Calculated properties

crystal & symmetry & case & functional & result \\
\hline
SAsF$_3$ & Pnma, orthorhombic & - & HSE06+D3(BJ) & theoretical E$_g$^dir 3.622 eV \\
La$_2$TaNbO$_8$ & Pnc2, orthorhombic & at 12 GPa & r2SCAN meta-GGA & average volume per atom 13.5 Å^3/atom \\
Cu$_2$GaAlO$_4$ & P-3m1, trigonal & -0.8% biaxial strain in the (0001) plane & r2SCAN meta-GGA & strain energy per atom 1.614 meV per atom \\
W$_3$Co$_2$Cu$_3$ & P-62m, hexagonal & - & MACE-MPA-0 (machine-learned potential) & ΔH$_f$ 0.25 eV atom⁻¹ \\